[DFT-r2SCAN] breyite (CaSiO3) in P-1, Hf substituting for Ca (site 2 of 3), 1 in 6 (remark: doubtful: the result may have an error that comes from the set-up or the analysis): mean distance between the dopant and its 8 nearest neighbours = 2.507 Å
[r2SCAN+D3(BJ)] ZrS3 in P2_1/m, Ag at the Zr position, 12.5% Ag: mean distance between the dopant and its 8 nearest neighbours = 2.770 Å, volumetric strain based on volume per atom = 1.935 %
[DFT-r2SCAN] Nb3S4 in P6_3/m, La at the Nb position, 16.7% La (remark: doubtful: the result may have an error that comes from the set-up or the analysis): mean distance between the dopant and its 8 nearest neighbours = 2.998 Å
[DFT-HSE06] X1-La2SiO5, Sc at the La position (8-fold site), 1 in 8 (remark: doubtful: the result may have an error that comes from the set-up or the analysis): mean distance between the dopant and its 8 nearest neighbours = 2.361 Å
[DFT-HSE06] SrHfO3 in Pnma, V substituting for Sr, 1 in 8 (remark: doubtful: the cells may differ in a second way, such as a distortion that only some of them made, so their differences needn't come from the stated change): mean distance between the dopant and its 8 nearest neighbours = 2.546 Å
[DFT-r2SCAN] Ti4TaNb3Ru8 in R-3m, W substituting for Ti (site 1 of 2), 8.33% W (remark: doubtful: the result may have an error that comes from the set-up or the analysis): mean distance between the dopant and its 8 nearest neighbours = 2.772 Å
[DFT-r2SCAN] fluorite-type Al2Au, Hf at the Au position, 6.25% Hf: mean distance between the dopant and its 8 nearest neighbours = 2.880 Å, volumetric strain based on volume per atom = 0.704 %
[DFT-HSE06] scheelite NbYO4, Sb at the Y position, 1 in 8 (remark: doubtful: the cell's symmetry or starting geometry may have kept it from a lower structure): mean distance between the dopant and its 8 nearest neighbours = 2.383 Å
[DFT-r2SCAN] FeMnCr6 in P4/mmm, Pt at the Fe position, 1 in 4 (remark: doubtful): mean distance between the dopant and its 8 nearest neighbours = 2.647 Å
[DFT-r2SCAN] Bi2Sr4Sb in I-42d, Ga at the Sb position, 1 in 4 (remark: doubtful: a label or description may not fit the structure that was computed): mean distance between the dopant and its 8 nearest neighbours = 3.515 Å
[DFT-r2SCAN] zircon-type VBiO4, Ni at the Bi position, 1 in 8 (remark: doubtful: the result may have an error that comes from the set-up or the analysis): mean distance between the dopant and its 8 nearest neighbours = 2.402 Å
[DFT-HSE06] V2CaO5 in P2_1/m, Co at the Ca position, 1 in 4 (remark: doubtful: the result may have an error that comes from the set-up or the analysis): mean distance between the dopant and its 8 nearest neighbours = 2.419 Å